First-principles data

crystal & symmetry & system & method & result \\
\hline
orthorhombic Co5 Ga1 Ni2 & Amm2, orthorhombic & Co$_{\mathrm{Ni}}^{0}$ (site 1 of 2), 32 atoms per supercell & PBEsol & density of states N(E) averaged over approximately E$_F$ ± 0.4 eV 1.063 states/eV per atom; spin polarisation near the Fermi level -54.09 %; total magnetic moment per cell 34.29 μB; largest atomic spin magnetic moment 1.694 μB \\
A15 triniobium tin & Pm$\bar{3}$n, cubic & Ca$_{\mathrm{Sn}}$, 1 of 8 replaced & PBEsol & density of states N(E) averaged over approximately E$_F$ ± 0.4 eV 1.109 states/eV per atom \\
trigonal Ag3 In9 Ni2 Pd1 & P3m1, trigonal & V$_{\mathrm{In}}^{0}$ (next to 3 Ag, 6 In, 1 Ni and 1 Pd), 45 atoms per supercell & r2SCAN & density of states N(E) averaged over approximately E$_F$ ± 0.4 eV 0.312 states/eV per atom \\
trigonal Ba3 Fe2 La1 O9 & P$\bar{3}$m1, trigonal & V$_{\mathrm{Ba}}^{0}$ (9-fold site), 30 atoms per supercell & r2SCAN & density of states N(E) averaged over approximately E$_F$ ± 0.4 eV 0.161 states/eV per atom; spin polarisation near the Fermi level -13.12 %; total magnetic moment per cell 12.03 μB; largest atomic spin magnetic moment 2.528 μB \\